Calculated properties

formula	space group	case	method	remark	result
CaZn2In	P4/mmm	-	MS2	-	formation energy -0.12 eV per atom
Sr2GeTe2F2	P-4m2	-	r²SCAN	-	volume 26.2 Å3/atom
Ba2As	I4/mmm	-1.5% biaxial strain in the (100) plane	MS-B86bl	-	electronic DOS in a window of about ±0.2 eV centered on the Fermi energy 0.547 states/eV per atom
TiHfGaAl	Pmmm	-	rMS-RPBEl	-	volume 17.2 Å3/atom
PdPtSn2S8	P-1	+2.4% biaxial strain in the (100) plane	rev-vdW-DF2	-	volume 21.6 Å3/atom
NaLiCo2O4	R-3m	1/1 superlattice	GGA-PBEsol	-	bulk elastic modulus 155 GPa
Sn4GeTe5	I4	+3.38% [100]/[001] shear strain	GGA-PBEsol	-	energy difference ΔE with respect to the unstrained lattice 1.377 meV per atom; tangential stress 0.452 GPa
Ni2Au	I4/mmm	-	EAM (force field)	-	VRH shear modulus G 26.64 GPa; Young's modulus (Voigt–Reuss–Hill average) 74.87 GPa; elastic constant C11 161.2 GPa; elastic constant C12 103.1 GPa; elastic constant C13 131.2 GPa; elastic constant C33 134.4 GPa
ZrFeNiSi2	I-4m2	-	HSE06	without LO-TO splitting	maximum zone-center phonon frequency (no LO-TO splitting) 517 cm⁻¹
RhZr2	I4/mcm	-	HSE06	-	volume 19.9 Å3/atom
Hf3WCN3	Amm2	-	LDA	-	electronic DOS in a window of about ±0.2 eV centered on the Fermi energy 0.316 states/eV per atom
Mg2STe	R3m	-	r²SCAN	-	calculated band gap 2.07 eV
calcium indate	Cmcm	-	GGA-PBEsol	-	bulk elastic modulus 147 GPa
AgPd5Al4	P4/mmm	-	vdW-DF3-opt1	-	electronic DOS in a window of about ±0.2 eV centered on the Fermi energy 0.322 states/eV per atom
PNbO4	Cmcm	-	B3LYP	-	calculated smallest direct gap 3.871 eV
Y3IrCu2Al3	P-62m	-	r²SCAN	-	mass density 6.388 g/cm3; mean nearest-neighbour (NN) spacing 2.738 angstrom; cell length a 7.145 angstrom; c lattice constant 3.922 angstrom; average distance from the Cu site to its 9 nearest neighbors 2.869 angstrom